DFT results

orthorhombic calcium plumbate (Ca<sub>2</sub>PbO<sub>4</sub>) (Pbam, orthorhombic) / r²SCAN / density 6.04 g/cm3 / ΔE vs. competing phases -41 meV per atom / atomization energy per atom 4.98 eV/atom